Calculated properties

Q: What does r2SCAN ΔSCF on r2SCAN+rVV10 geometries give for a C atom (in CH3; bonded to 3 H, and to Si of the surface) of reacted GaMe3 (split into C2H6Ga (on O) and CH3 (on Si)) on amorphous SiO2 after drying, with 1.4 free OH/nm² and exposed, strained Si centers (coverage 0.69 per nm²) (remark: not checked against measurements; one small patch, and a learned potential made the glass; the surface is metastable, as it has a lower form; other products may be lower)?
A: The C 1s core-level shift relative to C bonded to 3 H and Ga in gas-phase GaMe3 is 0.69 eV, the initial-state part of the C 1s shift (relative to C bonded to 3 H and Ga in gaseous GaMe3) is 1.10 eV and the final-state (screening) part of the C 1s shift (relative to C bonded to 3 H and Ga in gaseous GaMe3) is -0.41 eV.

Task: estimate the r2SCAN ΔSCF result for an O atom (neighbours Ga at 1.88 Å (which has 4 O), Zn at 1.97 Å (4 O), In at 2.06 Å (4 O); 2.78 Å from the defect) at an O vacancy (charge +2; the missing O was bonded to 3 In and 1 Ga; nearest metals Ga at 2.1 Å, In at 2.3 Å, In at 2.4 Å, In at 2.5 Å and Zn at 3.1 Å) in non-crystalline InGaZnO4 (remark: not checked against measurements; a learned potential made the glass; includes a lasting rearrangement of the glass; without the cell's charged background, about 0.2 eV higher per unit of positive charge).
Answer: EB(O 1s) − ⟨EB(O 1s, defect-free film)⟩ 0.40 eV